At the ωB97M-V//ωB97X-D3(BJ) level, the product complex of the gas-phase protolysis InCp + HI → InI + CpH (singlet state) (remark: not checked against measurements) shows a H_rel (298 K, separated reactants as zero) of -77.1 kJ/mol.
At the r2SCAN-D4//ωB97X-D3(BJ) level, an intermediate of the gas-phase reaction Ru(cyclo[CHCHCHCHN])(EtCp) + Si(OH)3(Si(OH)3) → Ru(cyclo[CHCHCHCHN])(Si(OH)3) + Si(OH)3(cyclo[C(CH2CH3)CHCHCHCH]) (singlet, whose only reacting bonds are the old Ru-C and the new Ru-Si; second reactant: a molecular model of an oxygen vacancy, which is an Si-Si bond; surface modeled: silica) (remark: not checked against measurements) shows a H_rel (298 K, separated reactants as zero) of -25.5 kJ/mol.
According to PBE0-D3(BJ)//ωB97X-D3(BJ), the reactant complex of the gas-phase abstraction Pt(CH3)2(cod) + F → Pt(cyclo[CH2CH2CHCHCH2CHCHCH])(CH3)2 + HF (doublet; cod: 1,5-cyclooctadiene) (remark: not checked against measurements) has a H_rel (298 K, separated reactants as zero) of -175.7 kJ/mol.
At the r2SCAN-D4//ωB97X-D3(BJ) level, the product complex of the gas-phase ligand exchange MoO2(acac)2 + Al(CH3)3 → MoO2(acac)(CH3) + Al(acac)(CH3)2 (singlet; acac: acetylacetonate) (remark: not checked against measurements) shows a H_rel (298 K, separated reactants as zero) of -160.6 kJ/mol.
At the r2SCAN-D4//ωB97X-D3(BJ) level, the product complex of the gas-phase abstraction TaH3Cp2 + Cl → TaH2Cp2 + HCl (doublet) (remark: not checked against measurements; strong spin-orbit coupling is left out) shows a H_rel (298 K, separated reactants as zero) of -205.2 kJ/mol.
At the PW6B95-D3(BJ)//ωB97X-D3(BJ) level, an intermediate of the gas-phase ligand exchange TiF4 + TiCl4 → TiClF3 + TiCl3F (singlet, with both the old and the new bonds) (remark: not checked against measurements) shows a H_rel (298 K, separated reactants as zero) of -9.4 kJ/mol.
According to PW6B95-D3(BJ)//ωB97X-D3(BJ), the reactant complex of the gas-phase abstraction Co(tmeda)Cl2 + Cl → Co(CH3N(CH2)CH2CH2N(CH3)CH3)Cl2 + HCl (triplet; tmeda: tetramethylethylenediamine) (remark: not checked against measurements) has a H_rel (298 K, separated reactants as zero) of -112.3 kJ/mol.
According to PW6B95-D3(BJ)//ωB97X-D3(BJ), the initial complex of MoH₃Cl with AlH₃ on the gas-phase ligand-exchange pathway to MoH₄ + AlH₂Cl (multiplicity = 3) (remark: not checked against measurements) has a H_rel (298 K, separated reactants as zero) of -169.4 kJ/mol.
According to ωB97M-V//ωB97X-D3(BJ), the RhF₆·(CH₃)₂NNH₂ adduct preceding gas-phase protolysis to Rh(CH₃N(CH₃)NH)F₅ and HF (quartet state) (remark: not checked against measurements) has a H_rel (298 K, separated reactants as zero) of -361.5 kJ/mol.
According to PW6B95-D3(BJ)//ωB97X-D3(BJ), the reactant complex of the gas-phase reaction MoO2(acac)2 + SiH(NH2)3 → MoH(O)(OSi(NH2)3)(acac)2 (singlet; second reactant: a molecular model of a hydride on nitride; surface modeled: silicon nitride; acac: acetylacetonate) (remark: not checked against measurements) has a H_rel (298 K, separated reactants as zero) of -29.9 kJ/mol.
At the PBE0-D3(BJ)//ωB97X-D3(BJ) level, the reactant complex of the gas-phase protolysis RhF6 + CH3SH → Rh(CH3S)F5 + HF (quartet) (remark: not checked against measurements) shows a H_rel (298 K, separated reactants as zero) of -173.0 kJ/mol.
According to PBE0-D3(BJ)//ωB97X-D3(BJ), the reactant complex of the gas-phase protolysis MoHCp2(OH) + H2O → MoCp2(OH)2 + H2 (singlet state) (remark: not checked against measurements) has a H_rel (298 K, separated reactants as zero) of -44.6 kJ/mol.
At the ωB97M-V//ωB97X-D3(BJ) level, the entrance-channel complex of the gas-phase CoCl₂ + Si₂H₆ → Co(SiH₃)Cl + SiH₃Cl silylation (quartet state) (remark: not checked against measurements) shows a H_rel (298 K, separated reactants as zero) of -33.1 kJ/mol.
At the ωB97M-V//ωB97X-D3(BJ) level, the initial complex formed between IrH(PF₃)₃ and NH₃ in the gas phase before the oxidative-addition step that yields IrH₂(NH₂)(PF₃)₃ (singlet state) (remark: not checked against measurements; strong spin-orbit coupling is left out) shows a H_rel (298 K, separated reactants as zero) of -107.4 kJ/mol.
According to ωB97M-V//ωB97X-D3(BJ), the product complex of the gas-phase abstraction Ni(tmeda)Cl2 + NH2 → Ni(CH3N(CH2)CH2CH2N(CH3)CH3)Cl2 + NH3 (doublet; tmeda: tetramethylethylenediamine) (remark: not checked against measurements; spin-contaminated) has a H_rel (298 K, separated reactants as zero) of -147.5 kJ/mol.
According to PBE0-D3(BJ)//ωB97X-D3(BJ), the initial complex of RhCl(PF₃)₂ with Al(C₂H₅)₃ on the gas-phase ligand-exchange pathway to Rh(C₂H₅)(PF₃)₂ + Al(C₂H₅)₂Cl (singlet state) (remark: not checked against measurements) has a H_rel (298 K, separated reactants as zero) of -147.7 kJ/mol.
According to ωB97M-V//ωB97X-D3(BJ), the product complex of the gas-phase ligand exchange WH2Cp2 + BCl3 → WHCp2Cl + BHCl2 (singlet state) (remark: not checked against measurements) has a H_rel (298 K, separated reactants as zero) of -49.0 kJ/mol.
At the PBE0-D3(BJ)//ωB97X-D3(BJ) level, an intermediate of the gas-phase ligand exchange Pt(CH3)3Cp + Zn(C2H5)2 → Pt(C2H5)(CH3)2Cp + Zn(C2H5)(CH3) (singlet state, old and new bonds both present) (remark: not checked against measurements) shows a H_rel (298 K, separated reactants as zero) of 71.4 kJ/mol.
At the PBE0-D3(BJ)//ωB97X-D3(BJ) level, the reactant complex of the gas-phase abstraction Cu(P(CH3)3)(acac) + Cl → Cu(P(CH2)(CH3)2)(acac) + HCl (doublet; acac: acetylacetonate) (remark: not checked against measurements) shows a H_rel (298 K, separated reactants as zero) of -240.2 kJ/mol.
At the PW6B95-D3(BJ)//ωB97X-D3(BJ) level, the complex of ReHCl₄ with BH₂Cl formed when ReCl₅ and BH₃ exchange ligands in the gas phase (multiplicity = 3) (remark: not checked against measurements; strong spin-orbit coupling is left out) shows a H_rel (298 K, separated reactants as zero) of -110.6 kJ/mol.
According to r2SCAN-D4//ωB97X-D3(BJ), the reactant complex of the gas-phase ligand exchange InH(CH3)2 + BH3 → InH2(CH3) + BH2CH3 (singlet) (remark: not checked against measurements) has a H_rel (298 K, separated reactants as zero) of -157.0 kJ/mol.
At the ωB97M-V//ωB97X-D3(BJ) level, the complex of Re(CH₃)Cl₄ with Al(CH₃)₂Cl formed when ReCl₅ and Al(CH₃)₃ exchange ligands in the gas phase (multiplicity = 3) (remark: not checked against measurements; strong spin-orbit coupling is left out) shows a H_rel (298 K, separated reactants as zero) of -197.9 kJ/mol.
At the PW6B95-D3(BJ)//ωB97X-D3(BJ) level, the gas-phase adduct of WO₂(NH₂)Cl with NH₃ preceding protonolysis to WO₂(NH₂)₂ and HCl (singlet state) (remark: not checked against measurements) shows a H_rel (298 K, separated reactants as zero) of -63.1 kJ/mol.
According to r2SCAN-D4//ωB97X-D3(BJ), the reactant complex of the gas-phase protolysis WH2Cp2 + CH3C(O)OH → WH2(CH3C(O)O)Cp + CpH (singlet state) (remark: not checked against measurements) has a H_rel (298 K, separated reactants as zero) of -38.4 kJ/mol.
At the PW6B95-D3(BJ)//ωB97X-D3(BJ) (ωB97X-V for some structures) level, the reactant complex of the gas-phase oxidative addition Ru(cymene) + Si2H6 → Ru(cymene)(SiH3)2 (triplet; cymene: p-cymene) (remark: not checked against measurements) shows a H_rel (298 K, separated reactants as zero) of -18.2 kJ/mol.
According to PBE0-D3(BJ)//ωB97X-D3(BJ), the reactant complex of the gas-phase ligand exchange MoH2(EtCp)2 + Al(CH3)3 → MoH(EtCp)2(CH3) + AlH(CH3)2 (singlet state) (remark: not checked against measurements) has a H_rel (298 K, separated reactants as zero) of -71.2 kJ/mol.
At the PBE0-D3(BJ)//ωB97X-D3(BJ) level, the reactant complex of the gas-phase protolysis WO2Cl2 + PH3 → WO2(PH2)Cl + HCl (singlet) (remark: not checked against measurements) shows a H_rel (298 K, separated reactants as zero) of -36.6 kJ/mol.
At the PBE0-D3(BJ)//ωB97X-D3(BJ) level, the product complex of the gas-phase protolysis Rh(Me-amd)(CO)2 + HBr → RhBr(CO)2 + HMe-amd (singlet; HMe-amd: N,N'-dimethylacetamidine, Me-amd: N,N'-dimethylacetamidinate) (remark: not checked against measurements) shows a H_rel (298 K, separated reactants as zero) of -155.9 kJ/mol.
According to PBE0-D3(BJ)//ωB97X-D3(BJ), the product complex of the gas-phase protolysis Rh(Me-amd)(CO)2 + N2H4 → Rh(NH2NH)(CO)2 + HMe-amd (singlet; HMe-amd: N,N'-dimethylacetamidine, Me-amd: N,N'-dimethylacetamidinate) (remark: not checked against measurements) has a H_rel (298 K, separated reactants as zero) of -26.1 kJ/mol.
At the PBE0-D3(BJ)//ωB97X-D3(BJ) level, the initial complex formed between Mo(C₆H₆)(CO)₂ and SiH₂Cl₂ in the gas phase before the oxidative-addition step that yields MoH(SiHCl₂)(C₆H₆)(CO)₂ (singlet state) (remark: not checked against measurements) shows a H_rel (298 K, separated reactants as zero) of -79.0 kJ/mol.
According to ωB97M-V//ωB97X-D3(BJ), the post-reaction complex of the silylation SnCl₂ + Si₂Cl₆ → Sn(SiCl₃)Cl + SiCl₄ in the gas phase (singlet state) (remark: not checked against measurements) has a H_rel (298 K, separated reactants as zero) of 2.5 kJ/mol.
At the r2SCAN-D4//ωB97X-D3(BJ) level, the gas-phase adduct of MoO₂Cl₂ with CH₃CH₂OH preceding protonolysis to MoO₂(CH₃CH₂O)Cl and HCl (singlet state) (remark: not checked against measurements) shows a H_rel (298 K, separated reactants as zero) of -46.1 kJ/mol.